First-principles data

| Compound | System | Method | Remark | Log10 of the equilibrium fractional coverage by the intact molecule, ignoring reactions (250 °C) |
|---|---|---|---|---|
| chlorinated monoclinic HfO2(-111), with 2.3 terminal Cl and 6.9 bridging Cl per nm² | tetrakis(tert-butoxo)hafnium adsorbed, 1.31 nm² cell, gas at 10 Pa | transition-state theory on HSE06-D3(BJ)//r2SCAN+rVV10 | not checked against measurements; includes the strain of a crowded layer | -4.6 |